{"compound": "Au2Zn2In", "space_group": "No. 139", "system": "neutral Zn-on-In antisite, 25-atom host supercell, chemical potentials taken from the elemental phases", "method": "PET-OMAD-S (machine-learned potential)", "formation enthalpy [eV]": 0.3}
{"compound": "Sr3PdGa3", "space_group": "No. 2", "system": "neutral H in an interstitial position, 28-atom host supercell, chemical potentials taken from the elemental phases", "method": "HSE06", "remark": "doubtful: it includes the strain energy of another functional's geometry", "formation enthalpy [eV]": -0.3}
{"compound": "Pd3AgZn", "space_group": "No. 12", "system": "neutral vacant Ag site, 30-atom host supercell, chemical potentials taken from the elemental phases", "method": "PBEsol", "formation enthalpy [eV]": 1.6}
{"compound": "Ca4Al3Si", "space_group": "Pmm2", "system": "neutral Ca vacancy (next to 5 Al and 2 Si), 32-atom cell, from the pure elements", "method": "SCAN+rVV10", "remark": "doubtful: it includes the strain energy of another functional's geometry", "formation enthalpy [eV]": 2.6}
{"compound": "K2Cu3Ge5O14", "space_group": "No. 2", "system": "neutral vacant O site (site 1 of 7), 48-atom host supercell, chemical potentials taken from the elemental phases", "method": "r²SCAN", "remark": "doubtful", "formation enthalpy [eV]": 3.3}
{"compound": "NaAlSe2", "space_group": "No. 12", "system": "neutral vacant Se site (3-fold site), 32-atom host supercell, chemical potentials taken from the elemental phases", "method": "LDA", "remark": "doubtful: it includes the strain energy of another functional's geometry", "formation enthalpy [eV]": 3.2}
{"compound": "Hf2Se3", "space_group": "No. 11", "system": "neutral vacant Se site (5-fold site), 30-atom host supercell, Se-rich regime", "method": "PBEsol", "remark": "doubtful: it relaxed to a cell whose proportions differ from the given one's by over 8%", "formation enthalpy [eV]": 4.1}
{"compound": "Mg14CuAl", "space_group": "No. 187", "system": "neutral Al-on-Mg antisite (next to 12 Mg), 48-atom host supercell, chemical potentials taken from the elemental phases", "method": "MS0", "remark": "doubtful: it includes the strain energy of another functional's geometry", "formation enthalpy [eV]": -0.1}